Crystal	System	Method	Remark	Result
gaseous NiF(iPr-amd)	name: (N,N'-diisopropylacetamidinato)fluoronickel	G0W0@ωB97X-D3(BJ)//ωB97X-D3(BJ)	not checked against measurements	binding energy of occupied level 31 (counted from the highest, with levels of like energy grouped) 14.9 eV; binding energy of occupied level 32 (counted from the highest, with levels of like energy grouped) 15.1 eV; binding energy of occupied level 33 (counted from the highest, with levels of like energy grouped) 15.2 eV; binding energy of occupied level 34 (counted from the highest, with levels of like energy grouped) 15.4 eV; binding energy of occupied level 35 (counted from the highest, with levels of like energy grouped) 15.6 eV; binding energy of occupied level 36 (counted from the highest, with levels of like energy grouped) 15.7 eV
gaseous Cr(acac)2	name: bis(acetylacetonato)chromium	G0W0@ωB97X-D3(BJ)//ωB97X-D3(BJ)	not checked against measurements	binding energy of occupied level 31 (counted from the highest, with levels of like energy grouped) 24.5 eV; binding energy of occupied level 32 (counted from the highest, with levels of like energy grouped) 31.2 eV
gaseous Cu(OH)(Me-amd)	name: (N,N'-dimethylacetamidinato)(hydroxo)copper	G0W0@ωB97X-D3(BJ)//ωB97X-D3(BJ)	not checked against measurements	binding energy of occupied level 31 (counted from the highest, with levels of like energy grouped) 17.5 eV; binding energy of occupied level 32 (counted from the highest, with levels of like energy grouped) 21.3 eV; binding energy of occupied level 33 (counted from the highest, with levels of like energy grouped) 23.2 eV; binding energy of occupied level 34 (counted from the highest, with levels of like energy grouped) 24.0 eV; binding energy of occupied level 35 (counted from the highest, with levels of like energy grouped) 26.7 eV; binding energy of occupied level 36 (counted from the highest, with levels of like energy grouped) 28.9 eV
gaseous Rh(iPr-amd)(CO)	name: carbonyl(N,N'-diisopropylacetamidinato)rhodium	G0W0@ωB97X-D3(BJ)//ωB97X-D3(BJ)	not checked against measurements	binding energy of occupied level 31 (counted from the highest, with levels of like energy grouped) 33.7 eV